1. a 3-atom Co cluster on Cu(100), lowest flat-lying form: r2SCAN+rVV10 shortest Co-Co bond length in the cluster 2.39 angstrom, closest contact with a surface Cu atom 2.36 angstrom, net Bader charge of the cluster 0.32 e, net Hirshfeld spin moment of the cluster 6.3 μB, cluster–support adhesion energy, E$_{adh}$ (gas-phase cluster fixed in the adsorbed geometry as reference, positive for binding) 7.60 eV
2. reaction Al(N(CH3)2)2(CH3)* → Al(N(CH3)2)(CH3)* + N(CH3)2* on Al-terminated γ-TiAl(110): RPBE//rev-vdW-DF2 transition-state energy relative to the adsorbed reactant 0.77 eV, transition-state energy relative to the gas-phase reactant -0.45 eV
3. adsorbed CH$_{4}$ on a fluorinated monoclinic ZrO$_{2}$ ($\bar{1}$11) surface carrying 18.0 F atoms per nm², 0.75 intact molecules per nm²: rev-vdW-DF2//r2SCAN+rVV10 (remark: not checked against measurements; the surface is metastable, as it has a lower form) adsorption energy (negative if bound) -0.14 eV
4. Cu substituting for Al at the (101)[010] symmetric tilt grain boundary in θ-CuAl2, 4.34 solute atoms per nm²: PBEsol + Landauer transport (remark: the same calculation in r2SCAN missed its lab check on pure metals' clean boundaries; a lower structure of the clean boundary exists; may not be converged) increase in resistance-area product over the clean boundary -0.092 fΩ m², RA product 0.546 fΩ m², mean reflection coefficient for electrons 35.6 %, Landauer conductance per unit cross-sectional area 0.6517 ×10¹⁵ S/m²
5. HfSiO4 (space group I41/amd), vacancy of O next to a vacancy of O, charge -1, spin 1/2, about C1 symmetry, nucleus: O with 1 Si at 1.62 Å and 2 Hf at 2.23 to 2.27 Å, 2.27 Å from the atom with the most spin: r2SCAN on HSE06 geometries (remark: this charge is never the stable one) ¹⁷O nuclear quadrupole coupling e²Qq/h 2.76 MHz, spin density integrated over the atom's Voronoi cell 0.023 electrons
6. amorphous In-Ga oxide (In:Ga = 1:2), In atom (bonded to 6 O at 2.13 to 2.28 Å), defect-free, quenched sample 1: r²SCAN (remark: such values missed their lab check, which had only other elements; a learned potential made the glass) C_Q (e²qQ/h) of ¹¹⁵In 99 MHz, EFG tensor asymmetry 0.82
7. tetragonal tantalum nitride (Ta$_{4}$N$_{3}$) (space group I4/mmm, #139), Cu diffusing by the vacancy mechanism, ordered-alloy cell, substitutional defect at Ta as a complex with a Ta monovacancy: PBEsol on r2SCAN geometries (remark: not checked against measurements; activation energies built on it missed their lab check) migration barrier within the (001) plane 4.14 eV, upper-bound activation energy for migration in three dimensions 4.72 eV, maximum saddle-point energy of the dopant-moving jumps, with the lowest dopant–vacancy pair as zero 1.10 eV
8. zinc-blende gallium monophosphide (space group F$\bar{4}$3m, #216), In at the Ga position (In$_\text{Ga}$), uncharged defects, concentration 1×10^20 cm^-3: HSE06 (partly with r2SCAN force constants) + T-matrix and Boltzmann transport (remark: the same calculation in r2SCAN missed its lab check) average mass-only phonon-defect scattering rate at 0.5 THz 0.0038 ns⁻¹, average mass-only phonon-defect scattering rate at 1 THz 0.075 ns⁻¹, average mass-only phonon-defect scattering rate at 1.5 THz 0.57 ns⁻¹, average mass-only phonon-defect scattering rate at 2 THz 3.9 ns⁻¹, average mass-only phonon-defect scattering rate at 3 THz 30 ns⁻¹
9. amorphous phase of In-Ga-Zn-O with 2:1:3 cation stoichiometry, O atom (bonded to 2 In and 2 Zn; 2.95 Å from the defect) at an O vacancy holding two H (charge +2; as one H on metal and a hydroxyl; the missing O was bonded to 1 In and 3 Zn; nearest metals Zn at 1.7 Å, Zn at 2.2 Å, Zn at 2.2 Å, In at 2.5 Å and Zn at 3.0 Å): HSE06 on r2SCAN geometries (remark: such values missed their lab check; a learned potential made the glass) ¹⁷O C_Q 5.48 MHz
10. one Br atom filling a monovacancy 4.7 Å beneath the Al(111) surface: BEEF-vdW on rescaled rev-vdW-DF2 geometries (remark: the same calculation in rev-vdW-DF2 missed its lab check on pure metals) Br_Al defect formation energy with chemical potentials fixed by gas-phase HBr minus ½ H$_{2}$ for Br and the elemental solid for Al 2.27 eV
11. amorphous InZnO_x (In/Zn = 1/5), In atom (bonded to 5 O at 2.09 to 2.22 Å), defect-free, melt-quenched sample 2: r²SCAN (remark: such values missed their lab check, which had only other elements; a learned potential made the glass) C_Q (e²qQ/h) of ¹¹⁵In 127 MHz, EFG tensor asymmetry 0.44
12. clean Mo(110) surface, reaction [C5HF6O2]* + Mo(CO)6 → [C5HF6O2]Mo(CO)5* + CO at a full inhibitor layer of hexafluoroacetylacetone (enol) (bound by Hhfac → C5HO2F6* + ½ H2; 2.6 per nm²), A = 1.54 nm² per cell: r2SCAN+rVV10 (remark: not checked against measurements; a higher saddle may lie on the way; an unconfirmed saddle) ΔE$_{TS}$ (vs. separated reactants) 3.03 eV, E$_{a}$ from the adsorbed state 3.52 eV
13. the gas-phase reaction RuO4 + SiH(OSiH3)3 → RuH(O)3(OSi(OSiH3)3), second reactant: a molecular model of a hydride; surface modeled: silica: ωB97X-D3(BJ) (remark: a species has a lower, rearranged form) ΔS of reaction at 1 bar and 298 K -151.0 J/(mol K), zero-point energy difference (products minus reactants) 3.1 kJ mol⁻¹
14. the aqueous conversion of [Ti(C2H3O3)(OH)3(H2O)] (distorted octahedral, singlet, ligand bound by 1 alcohol OH and 1 carboxyl O, protonated at coordinated alcohol O) to [Ti(C2H2O3)(OH)2(H2O)] (trigonal bipyramidal, singlet, ligand bound by 1 alcohol O and 1 carboxyl O), balanced by liquid water; ligand, in any protonation state: glycolate: ωB97M-V/SMD//B3LYP-D4 with no outer waters (remark: not checked against measurements) standard Gibbs free energy change at 25 °C 4.4 kJ mol⁻¹
15. the aqueous cleavage of the Ti-N bond of Ti(OOH)(OH)2-NHTi(OH)3 (a cluster model of titanium nitride in peroxide) by HO2⁻ (keeping its O-O bond), 3 further explicit waters, etchant at 1 mol/L, a path on which the metal first binds the new group: ωB97M-V/C-PCM//B3LYP-D4 (remark: this method missed its lab check; includes the metal's uptake of water; the metal may hold too few waters; forms with a further bridge, which can be much lower, were left out) ΔG‡ of TS4 (Ti–N bond scission) measured from the separated reactants at 25 °C -56.6 kJ mol⁻¹, free energy of the product complex with respect to the isolated reactants at 25 °C -130.5 kJ mol⁻¹
16. gas-phase reaction HfCpCl3 + Si(OH)(OSiH3)3 → Hf(OSi(OSiH3)3)Cl3 + CpH, second reactant: a molecular model of a lone silanol; surface modeled: silica: r2SCAN-D4//ωB97X-D3(BJ) (remark: not checked against measurements) enthalpy of reaction at 298 K 1.2 kJ mol⁻¹
17. amorphous SiO$_{2}$ film surface with an areal OH density of 4.1/nm², tetraisopropoxohafnium adsorbed on a full inhibitor layer of acetic acid (bound by AcOH + OH* → C2H3O2* + H2O; 3.4 per nm²), A = 1.45 nm² per cell: rev-vdW-DF2//r2SCAN+rVV10 (remark: not checked against measurements; one patch of a glass that a learned potential made; the slab has a lower form) molecular E$_{ads}$, negative for exothermic adsorption -1.34 eV
18. CsCl-type NiAl(110) / one sheet of h-BN / CsCl-type NiAl(110) junction, bottom first, surface-cell ratio 9:20:9, strained no more than 1.6%, each crystal rotated 14° then 14° from the previous one measured between close-packed rows, zigzag rows of the sheet: vdW-DF-cx (remark: the same calculation in r2SCAN missed its lab check; an idealized interface; a lower structure may exist) work of adhesion (between the h-BN and the upper NiAl) 0.39 J/m²
19. gaseous IrS, name: iridium monosulfide: ωB97M-V without VV10//ωB97X-D3(BJ) (remark: not checked against measurements) rotationally averaged electronic polarisability in the static limit 9.60 Å^3
20. dissociative (e,2e) ionization of gas-phase Ir(SiH$_{3}$)(CO)$_{4}$ to SiH$_{3}$⁺ and neutral Ir(CO)$_{4}$: PBE0-D3(BJ)//ωB97X-D3(BJ) (remark: not checked against measurements) E$_{th}$ (thermochemical, 0 K) 11.04 eV
21. perovskite CaHfO3, (001) film at -3% biaxial strain, space group P21/m, pseudocubic axes a ≤ b: PBEsol on r2SCAN+rVV10 geometries (remark: not checked against measurements) average Born effective charge of O along the a axis -2.71 e, average Born effective charge of O along the b axis -2.63 e, average Born effective charge of O along the c axis -2.67 e
22. H-covered Si(110) surface, apart from the reacting sites, reaction GeH2(g) → GeH2* (addition to dangling bonds; the Ge atom bridges the two sites) at two bonded surface atoms (bare Si and bare Si), A = 1.25 nm² per surface cell: r2SCAN+rVV10 zero-point energy correction to the reaction energy from the separated reactants to the product 0.16 eV
23. SiO$_{2}$/Si$_{0.75}$Ge$_{0.25}$(001) strained to Si, O dangling bond (backed by one Si) (charge -1; 5.5 Å into the amorphous SiO2 from the interface; nearest its centre are O at 0.0 Å, Si at 1.5 Å and O at 2.7 Å) in a stack: PBEsol on HSE06 geometries (remark: atoms' shifts narrowly missed their lab check; one small model of the interface; the alloy is an ordered stand-in) initial-state O 1s binding energy shift due to the defect, for a single atom 0.0 Å from the defect centre -4.05 eV, initial-state Si 2p binding energy shift due to the defect, for a single atom 1.5 Å from the defect centre -2.50 eV, defect-induced O 1s BE shift without final-state effects (mean of 2 atoms 2.7 Å from the defect center, lower signed value of the 2 site types there) -1.48 eV, change in O 1s binding energy on introducing the defect (initial-state model, single atom, higher in value of 2 kinds of site 2.7 Å from the defect centre) -1.36 eV, initial-state O 1s binding energy shift due to the defect, for a single atom 3.0 Å from the defect centre -1.26 eV, defect-induced initial-state O 1s binding-energy shift for one atom 3.1 Å from the defect center (lower-valued of 2 site types at that distance) -1.04 eV
24. amorphous phase of In-Ga-Zn-O with 1:2:1 cation stoichiometry, Zn atom (neighbours O at 1.94, 1.97, 2.15 and 2.43 Å; H at 1.66 Å; nearest metal Zn at 2.97 Å; 1.66 Å from the defect) at an O vacancy holding one H (charge -1; as H on metal; the missing O was bonded to 1 In, 1 Ga and 1 Zn; nearest metals In at 2.0 Å, Zn at 2.1 Å, Ga at 2.6 Å, Ga at 3.2 Å and Zn at 3.5 Å): r2SCAN ΔSCF (remark: not checked against measurements; a learned potential made the glass; metals trap two of the electrons, and in HSE06 such forms are almost never as stable as charge +1; includes a lasting rearrangement of the glass; without the cell's charged background, about 0.2 eV higher per unit of positive charge) Zn 2p chemical shift in binding energy, referenced to the average of all Zn sites in the defect-free film 0.22 eV
25. Cl on O's site in amorphous Ga-Zn oxide (Ga:Zn = 1:5), mean over sites, Fermi level at the conduction band minimum, against ½Cl2 and ½O2: DD-PBE0 (remark: a learned potential made the glass; not checked against measurements; some of its traps are shallow in r2SCAN, and may ionise in a larger cell) defect formation energy E^f[X^q] for q = -1 1.97 eV
26. trigonal Pt$_{2}$Al$_{3}$ intermetallic (space group P$\bar{3}$m1, #164): r²SCAN (remark: not checked against measurements) squared Drude plasma frequency (ħω_p)² along a 36.8 eV², square of the intraband plasma energy along the c axis 18.6 eV²
27. the reaction cyclo[CCHCHCHCH]* → CHCHCHCCH* on Al-terminated RuAl(100): rev-vdW-DF2 (remark: not checked against measurements) reaction energy E$_{rxn}$, non-interacting separate adsorbates 0.77 eV
28. alpha-Al2O3 (space group R-3c), Si on Al's site, charge 0, spin 1/2, about C3 symmetry, nucleus: Al with 6 O at 1.92 Å, 2.81 Å from the atom with the most spin: HSE (remark: this charge is never the stable one; the isotropic part lacks core polarization) ²⁷Al principal hyperfine constant A$_{ii}$ (smallest in magnitude) -8.32 MHz, intermediate-magnitude principal component of A(²⁷Al) -10.7 MHz, principal ²⁷Al hyperfine coupling of largest magnitude -10.7 MHz
29. gas-phase reaction TaCl4(OH) → TaCl4 + OH: a collision-limit estimate on r2SCAN-D4//PBE0-D3(BJ) (remark: not checked against measurements) upper bound on log10(k∞/s⁻¹) at 200 °C -28.7, upper bound on log10(k∞/s⁻¹) at 300 °C -20.6, upper bound on log10(k∞/s⁻¹) at 400 °C -15.0
30. gaseous Al(SiH3)⁻, doublet, anion of: (silyl)aluminium: ωB97X-D3(BJ) ZPE 0.610 eV, lowest harmonic wavenumber ν̃_min 264 1/cm, highest harmonic vibrational frequency 2057 1/cm
31. lone cobalt adatom on a pseudomorphic W monolayer film on Ta(110): RPBE (remark: the same calculation in r2SCAN+rVV10 missed its lab check on metal adatoms; the added element's arrangement is assumed) E$_{ads}$ (vs. isolated atom, negative = bound) -4.074 eV
32. baddeleyite-type hafnium(IV) oxide, C at the O position (C$_\text{O}$), at the O site with 3 Hf neighbors (average distance 2.08 Å), spin moment 1 μB in the +3 charge state and 0 μB in the +2 charge state: DD-r2SCAN (remark: it has rearranged away from the named sites; one charge is never the lowest (negative U); the spin is unsure; such values missed their lab check) photon energy of vertical emission on electron capture at charge +3, if radiative 1.93 eV, vertical defect-to-conduction-band transition energy, initial charge +2 4.32 eV